First-principles data

Q: What does rev-vdW-DF2//r2SCAN+rVV10 give for the reaction O-H* + TaCl5 → O-TaCl4* + HCl (first ligand exchange) on hydroxylated monoclinic-phase HfO₂ (001), bridging OH site density 7.6 per nm² (1.06 nm² cell) (remark: not checked against measurements)?
A: The E_ads of the unreacted molecule (negative = bound) is -1.84 eV and the best-site reaction energy including product desorption, from separated reactants to separated products (best of the sites found) is -1.63 eV.

Q: What does DFT-r2SCAN give for an interstitial nitrogen atom in Zr₄Al₃ (P6/mmm, no. 191)?
A: The defect relaxation volume (189-site supercell) is 11.1 Å^3, the separation between the defect atom and its nearest Zr neighbour is 2.03 Å and the net atomic charge of the N defect atom from Bader analysis is -1.74 e.

Q: What does r2SCAN+rVV10 on rev-vdW-DF2 geometries give for an ordered monolayer of the thiol C10H5F17S (R-SH → RS* + H*, R = 1H,1H,2H,2H-perfluorodecyl, H* on a surface anion) on bare (001) surface of the monoclinic polymorph of WO₃ (3.69 molecules per nm², 2 per cell) (remark: not checked against measurements; protons moved, so the layer isn't quite the equation's product)?
A: The monolayer formation energy per molecule from the uncoated substrate and the vapor (negative values favorable) is -1.82 eV.

Task: estimate the PBEsol + Boltzmann transport with a constant relaxation time result for La₂Ru₃Ge₅ (Ibam, no. 72) (r2SCAN structure, axes c < a < b) (remark: the same calculation in r2SCAN missed its lab check on Hall coefficients for a constant mean free path; so anisotropic that a polycrystal's value can lie far from the mean).
Answer: ordinary Hall effect (OHE) coefficient in a weak a-axis magnetic field at 295 K (negative for electrons) 7.66 ×10⁻¹⁰ m³/C, ordinary low-field Hall coefficient R_H for B ∥ b at 295 K (negative for electrons) 41.7 ×10⁻¹⁰ m³/C, normal Hall coefficient at 295 K in a weak magnetic field parallel to c (negative for n-type conduction) -1.40 ×10⁻¹⁰ m³/C and ordinary Hall coefficient R_0 in the weak-field limit at 295 K, averaged over directions (negative for electron-like carriers) 16.0 ×10⁻¹⁰ m³/C

Q: What does DFT-r2SCAN give for an interstitial nitrogen atom in 4H-silicon carbide (net spin 0 μB at charge +1 and 1 μB at charge 0)?
A: The configuration-coordinate difference ΔQ between the q = +1 and q = 0 equilibrium geometries is 0.74 amu^½ Å and the largest atomic displacement between the +1 and 0 charge states is 0.08 Å.

Q: What does CCSD(T)//ωB97X-D3(BJ) give for the gas-phase protolysis NbF5 + HI → NbF4I + HF (remark: the same calculation in ωB97M-V missed its lab check on transition metals' reaction enthalpies)?
A: The ΔH_rxn at 298 K is 35.9 kJ mol⁻¹.

Task: estimate the RPBE//r2SCAN+rVV10 result for the reaction Sn(hfac)2* + 2 F* → Sn vacancy + SnF2(hfac)2(g) at a top Sn atom (originally bonded to 6 F) on (001)-oriented SnF₄ surface (1.65 nm² cell) (remark: not checked against measurements).
Answer: desorption energy of the etching product -0.01 eV

Task: estimate the DFT-r2SCAN result for Co at the Σ9 (114)[1-10] symmetric tilt grain boundary in fcc Rh (substituting on the most compressed Rh site, one solute atom per 1.23 nm²) (remark: this method missed its lab check).
Answer: energy of the segregated solute minus that of the solute on a substitutional site in bulk Rh -0.15 eV

Q: What does DFT-r2SCAN give for PdGa₅ (I4/mcm, no. 140) (r2SCAN structure)?
A: The ρ₀λ product along a (constant mean free path approximation) is 29.5 ×10⁻¹⁶ Ω m², the ρ₀λ product along c (constant mean free path approximation) is 10.9 ×10⁻¹⁶ Ω m² and the ratio λ/⟨σ⟩ of mean free path to direction-averaged conductivity (constant λ) is 18.8 ×10⁻¹⁶ Ω m².

Task: estimate the r2SCAN+rVV10 result for the In cluster of 2 atoms on the hydroxylated α-Al₂O₃(0001) surface, with 15.3 bridging OH per nm² (lowest form found, unreacted with the surface) (remark: this method missed its lab check).
Answer: cluster binding energy per atom vs. separated adatoms on the surface (positive = bound) 0.32 eV, dissociation energy for loss of one atom as an isolated adatom 0.64 eV and mean adsorption energy per atom relative to free atoms (positive = exothermic) 1.31 eV

Task: estimate the rev-vdW-DF2 result for N₂ adsorbed on the SiCl-precovered (9.4 nm⁻²), Co/Si-terminated CoSi(100) surface (1.17 nm² cell).
Answer: net QTAIM charge on the adsorbate -0.01 e, adsorbate-induced work function change 0.00 eV and wavenumber of the stiffest harmonic adsorbate mode 2351 cm⁻¹

Q: What does DFT-r2SCAN give for an O atom (neighbours Zn at 1.92 Å (which has 4 O), In at 2.15 Å (5 O), In at 2.39 Å (6 O), In at 2.41 Å (6 O)) in amorphous oxide of In and Zn in the atomic ratio 1:1 (defect-free, quenched sample 4) (remark: not checked against measurements; a learned potential made the glass)?
A: The O 1s binding energy shift in the initial-state approximation, relative to the O mean in the pristine film is -0.27 eV.

Task: estimate the DFT-r2SCAN result for the antiphase boundary on (1 0 0) with displacement vector 1/3[0 0 1] in C11b MoSi2.
Answer: distance from the center of the largest interstitial hole to the nearest nucleus 1.84 Å

Task: estimate the r2SCAN+rVV10 result for the etch step (*O)3Si(SH) + H2O(g) → (*O)3Si(OH) + H2S(g) (H2O replacing SH) on α-cristobalite SiO2(101) with 4.9 single silanols per nm² (1.63 nm² cell) (remark: charges from the smooth valence density).
Answer: Bader charge on the reacting Si in the TS 3.20 e, Bader charge on the reacting S in the TS -0.56 e, Bader charge on the reacting O in the TS -1.47 e and Bader charge on the reacting H in the TS 0.63 e

Q: What does PBE0-D3(BJ)//ωB97X-D3(BJ) give for the gas-phase ion-pair formation e⁻ + Ge(CH2SiMe3)Cl3 → Ge(CH2SiMe3)Cl2⁺ + Cl⁻ + e⁻ (remark: not checked against measurements)?
A: The thermochemical reaction threshold ΔE(0 K) is 7.56 eV.

Task: estimate the r2SCAN+rVV10 result for a C atom (in CO; bonded to O, and to Ir of the surface; one of 2 alike) of reacted W(CO)6 (split into C4O4W (on Ir) and 2 × CO (on Ir)) on clean Ir(111) surface (coverage 0.98 per nm²) (remark: other products may be lower).
Answer: C–O bond length 1.15 Å, interatomic distance of the C-Ir bond (adsorbate to substrate) 1.84 Å and vertical position with respect to the top non-H surface atom prior to adsorption 2.0 Å

Q: What does TASK on r2SCAN geometries give for InP (F-43m) with C replacing 3.12% of the P atoms (6.1×10²⁰ cm⁻³) (periodic array of neutral dopants, at the undoped r2SCAN+rVV10 lattice, no spin-orbit coupling) (remark: not checked against measurements)?
A: The host-core-aligned shift of the valence band maximum (VBM) with doping is 0.052 eV, the VBM spectral weight is 99 %, the C share of the VB edge is 2.9 %, the doping-induced conduction band edge shift (aligned at the host cores) is -0.107 eV, the unfolded spectral weight of the conduction band minimum is 91 % and the C character of the CBM is 3.6 %.

Task: estimate the HSE06 on r2SCAN geometries result for a Zn atom (bonded to 3 O and 1 H; to 4 O without the defect; 1.94 Å from the defect) at an O vacancy holding one H (charge -1; as H on metal; the missing O was bonded to 2 In and 2 Zn; nearest metals Zn at 1.6 Å, In at 1.9 Å, Zn at 2.3 Å, In at 2.8 Å and Zn at 3.5 Å) in amorphous In-Ga-Zn-O (In:Ga:Zn = 1:1:2) (remark: such values missed their lab check; a learned potential made the glass; metals trap two of the electrons, and in HSE06 such forms are almost never as stable as charge +1).
Answer: zinc-67 quadrupolar coupling C_Q 33.6 MHz

Q: What does DFT-r2SCAN give for a Ga atom (bonded to 4 O and 1 H; to 4 O without the defect; 2.06 Å from the defect) at interstitial H (charge -1; as H on metal; nearest metals In at 1.9 Å, Ga at 2.0 Å, Ga at 2.1 Å, Ga at 2.8 Å and Zn at 3.4 Å) in amorphous In-Ga-Zn-O (In:Ga:Zn = 4:2:3) (remark: not checked against measurements; a learned potential made the glass; usually not the lowest form at this charge; without the cell's charged background, about 0.2 eV higher per unit of positive charge; with the core hole its sign may differ)?
A: The Ga 1s binding energy shift in the initial-state approximation, relative to the Ga mean in the pristine film is 0.12 eV and the initial-state Ga 1s core-level binding energy shift relative to the same atom in the defect-free structure is 0.04 eV.

Task: estimate the LC-ωPBE-D3(BJ)/SMD//B3LYP-D4 result for the aqueous oxidation of the Si-Si bond of Si(OSiH3)3-SiH3 (a cluster model of silicon under its native oxide) by HO2⁻ (3 further explicit waters, etchant at 1 mol/L, multistep oxidation) (remark: this method missed its lab check; the change with temperature is unreliable; rough, as its top isn't a saddle).
Answer: log10 of the Eyring rate constant per bond (s⁻¹) at 80 °C and 1 M etchant 3.2

Task: estimate the RPBE//rev-vdW-DF2 result for the reaction MoO(NH3)Cl4* → MoOCl4* + NH3* on Mo/N-terminated β-Mo2N(001) (remark: only an estimate, as no saddle converged; further bonds break past the saddle).
Answer: activation energy from the adsorbed reactant 0.30 eV

Task: estimate the r2SCAN+rVV10 result for the reaction Si-Si + H2O → Si-OH + H-Si of one molecule with one Si-Si bond in a-Si:H (10% H, H₁₂Si₁₀₈ cell) (at one 2.45 Å bond picked for a low transition state, with the attacked Si bonded to 1 H and 3 Si, and the leaving Si to 4 Si at angles of 109°, 119° and 122° to the bond) (remark: barely checked against measurements; a learned potential made the glass; probably about 0.2 eV too low, to judge by coupled cluster on molecules).
Answer: E_a (from the molecule's lowest state next to the bond) 1.11 eV

Task: estimate the r2SCAN on HSE06 geometries result for As on Zr's site in monoclinic ZrO2 (P21/c) (charge -2, spin 1/2, about C1 symmetry, nucleus: O with 3 Zr at 2.05 to 2.16 Å, 2.42 Å from the atom with the most spin) (remark: this charge is never the stable one; in a test radical the isotropic part was over 25% off the all-electron value).
Answer: ¹⁷O A_iso -25.2 MHz and uniaxial hyperfine constant b of the oxygen-17 nucleus (A∥ = a + 2b) -4.82 MHz

Q: What does scalar-relativistic ωB97M-V give for an isolated neutral N–Tl atom pair (lowest electronic state found, head-on collision, by centre-of-mass energy) (remark: not checked against measurements; lacks spin-orbit coupling, which matters here)?
A: The distance of closest approach r_0 at E = 1 eV is 1.677 Å, the distance of closest approach r_0 at E = 3 eV is 1.561 Å, the distance of closest approach r_0 at E = 10 eV is 1.363 Å, the distance of closest approach r_0 at E = 30 eV is 1.156 Å and the distance of closest approach r_0 at E = 100 eV is 0.910 Å.